Simulation summary

| crystal | space group | system | functional | remark | quadrupole coupling eQVzz/h of ¹⁴N [MHz] | net spin on the atom (in its Voronoi cell) [electrons] |
|---|---|---|---|---|---|---|
| Si2N2O | Cmc21 | vacancy of N, charge 0, spin 1/2, about C1 symmetry, nucleus: N with 3 Si at 1.71 to 1.73 Å, 1.72 Å from the atom with the most spin | r2SCAN on HSE06 geometries | a lower, rearranged state exists; the state is in doubt | -1.95 | 0.036 |
| boron nitride | F-43m | V(B) defect, charge -1, spin 1, about Cs symmetry, nucleus: N with 4 B at 1.56 to 1.59 Å, 2.45 Å from the atom with the most spin, mean of 4 alike | r2SCAN on HSE06 geometries | - | 0.14 | 0.041 |
| wurtzite GaN | P63mc | B on Ga's site next to a vacancy of Ga, charge 0, spin 3/2, about C1 symmetry, nucleus: N with 3 Ga at 1.92 to 1.93 Å, 3.61 Å from the atom with the most spin | r2SCAN on HSE06 geometries | - | 3.44 | 0.755 |
| B4 zinc(II) oxide | - | nearest-neighbor V(Zn)–N(O) pair, charge 0, spin 1/2, about C1 symmetry, nucleus: N with 1 O at 1.37 Å and 2 Zn at 1.99 Å, part of the defect and with the most spin | r2SCAN on HSE06 geometries | this charge is never the stable one | -5.52 | 0.696 |